DFT results

According to r2SCAN+rVV10, the tetragonal polymorph of HfO2 (P42/nmc) with 6.25% of its cation sites taken by Y and 3.12% by W (σ = 0, single SQS configuration, Hf29Y2WO64) (remark: the tetragonal cell is distorted, and is tetragonal only on average) has a mean Bader charge of Y of 2.26 e, a mean Bader charge of Hf of 2.74 e, a mean Bader charge of W of 3.10 e and a mean Bader charge of O of -1.36 e.
According to r2SCAN+rVV10, yttrium and hydrogen co-doped monoclinic Hf0.5Zr0.5O2 (P21/c) with cation-site and anion-site dopant fractions of 3.12% and 1.56% respectively (σ = 0, single SQS configuration, Zr16Hf15YO63H) has a mean Bader charge of Y of 2.21 e.